(111) PmAg2Cd surface (space group Fm-3m)
functional: DFT (r2SCAN)
surface energy σ: 1.02 J/m2

(11-1) Mg4AuTi5O16 surface (space group P1)
functional: DFT (r2SCAN)
surface energy σ: 0.95 J/m2

(100) γ-titanium monoaluminide surface (space group P4/mmm)
functional: DFT (r2SCAN)
surface energy σ: 2.08 J/m2

(010) Fe2NiB surface (space group Pnma)
functional: DFT (r2SCAN)
surface energy σ: 2.58 J/m2

(211) Ca3TlN surface (space group Pm-3m)
functional: r2SCAN+rVV10
surface energy σ: 1.01 J/m2

Zr3ZnGa3 (space group Cmcm), (001) surface
functional: DFT (r2SCAN)
surface energy σ: 1.62 J/m2

(312) Fe2BeSi surface (space group I4/mmm)
functional: DFT (r2SCAN)
surface energy σ: 2.32 J/m2

(130) Ta11OsSi24 surface (space group C2)
functional: DFT (r2SCAN)
surface energy σ: 2.19 J/m2

GdMgIn (space group P-62m), (21-31) surface
functional: r2SCAN+rVV10
surface energy σ: 1.24 J/m2

(11-20) Zr6CoAs2 surface (space group P-62m), no spin
functional: r2SCAN+rVV10
surface energy σ: 1.88 J/m2

NaAg15Ga16Se24S8 (space group P1), (110) surface
functional: DFT (r2SCAN)
surface energy σ: 0.40 J/m2

(001) BaLa17Sc6O36 surface (space group P1)
functional: DFT (r2SCAN)
surface energy σ: 0.97 J/m2